First-principles data

GGA-PBEsol gives AsGa₂In₂Sb₃ [R3̄m, rhombohedral] (with the lattice vectors of In₂Ga₂PSb₃) a Hill shear modulus of 23.38 GPa, a Hill-averaged Young's modulus of 63.15 GPa, a c11 of 104.8 GPa, a c12 of 44.03 GPa, a c13 of 61.72 GPa and a c33 of 90.90 GPa.